Computed values

gas-phase reaction TiCl3(NEt2) → TiCl3(NHEt) + C2H4
functional: PBE0-D3(BJ)
remark: not checked against measurements
ΔH_298K for the reaction: 100.9 kJ/mol
entropy of reaction at 298 K and 1 bar: 169 J/(mol K)

the gas-phase reaction Co(MeCp)(chd) + NH3 → Co(NH2)(chd) + MeCpH, chd: 1,3-cyclohexadiene
functional: ωB97M-V//PBE0-D3(BJ)
remark: not checked against measurements; unsure, as CCSD(T) disagrees; a ground state's spin is unsure
ΔH_298K for the reaction: 168.1 kJ/mol
reaction Gibbs free energy at 298 K and 1 bar: 146 kJ/mol
reaction Gibbs free energy at 500 K and 1 bar: 130 kJ/mol
reaction Gibbs free energy at 700 K and 1 bar: 113 kJ/mol

the gas-phase insertion MoCl4 + SiCl2 → Mo(SiCl3)Cl3
functional: r2SCAN-D4//ωB97X-D3(BJ)
remark: the same calculation in ωB97M-V missed its lab check on transition metals' reaction enthalpies
298 K reaction enthalpy: -168.6 kJ/mol

the gas-phase ligand exchange SiHCl3 + BCl3 → SiCl4 + BHCl2
functional: CCSD(T)//ωB97X-D3(BJ)
remark: not checked against measurements
298 K reaction enthalpy: -14.0 kJ/mol

gas-phase reaction SiI2(CH3)2 → SiI2CH3 + CH3
functional: r2SCAN+rVV10//PBE0-D3(BJ)
remark: not checked against measurements
ΔH_298K of reaction: 338.7 kJ/mol

the gas-phase reaction Al(CH3)2Cp → Al(CH3)Cp + CH3
functional: PBE0-D3(BJ)
remark: not checked against measurements
ΔH_298K of reaction: 310.4 kJ/mol
entropy of reaction at 298 K and 1 bar: 152 J/(mol K)

gas-phase reaction Al(OiPr)3 + NH3 → Al(NH2)(OiPr)2 + iPrOH
functional: r2SCAN-D4//PBE0-D3(BJ)
remark: not checked against measurements
ΔH_298K for the reaction: 49.0 kJ/mol

the gas-phase reaction BH2I → BI + H2
functional: PBE0-D3(BJ)
remark: not checked against measurements
ΔH_298K of reaction: 304.1 kJ/mol
entropy of reaction at 298 K and 1 bar: 110 J/(mol K)

gas-phase ligand exchange Rh(cod)Cp + AlH3 → RhH(cod) + AlH2Cp, cod: 1,5-cyclooctadiene
functional: ωB97M-V//ωB97X-D3(BJ)
remark: not checked against measurements
298 K reaction enthalpy: 124.0 kJ/mol
Gibbs free energy of the products relative to the reactants at 100 °C and 1 bar: 107.2 kJ/mol
Gibbs free energy of the products relative to the reactants at 200 °C and 1 bar: 102.5 kJ/mol
Gibbs free energy of the products relative to the reactants at 300 °C and 1 bar: 97.8 kJ/mol
Gibbs free energy of the products relative to the reactants at 400 °C and 1 bar: 93.1 kJ/mol

gas-phase reaction CH3CH(CH3)NHCCH → CH3CHNHCCH + CH3
functional: PBE0-D3(BJ)
remark: not checked against measurements
ΔH_298K of reaction: 335.4 kJ/mol
entropy of reaction at 298 K and 1 bar: 181 J/(mol K)

gas-phase reaction BH2N(C(CH3)(NCH(CH3)2))(CH(CH3)2) → CH3CH(CH3)NC(CH3)NC(CH3)CH3 + BH3
functional: ωB97M(2)//PBE0-D3(BJ)
remark: not checked against measurements
ΔH_298K of reaction: 234.4 kJ/mol

protolytic elimination of CH4 from SiCl(CH3)3 + HCOOH to form SiCl(CH3)2(OCHO) in the gas phase
functional: PBE0-D3(BJ)//ωB97X-D3(BJ)
298 K reaction enthalpy: -90.1 kJ/mol